Calculated properties

| Crystal | Symmetry | Functional | Calculated Kane energy of the transition across the least direct gap [eV] |
|---|---|---|---|
| cubic Cu₁₂Ti₅O₁₆ (copper titanium oxide) | I23, No. 197 | r2SCAN meta-GGA | 0.02 |